Rb2Au2IBr5 (No. 1) by PW91 (remark: doubtful: it includes the strain energy of another functional's geometry) → ΔE_mix vs. C2/m RbAuI3 and C2/m RbAuBr3 -1.622 meV atom⁻¹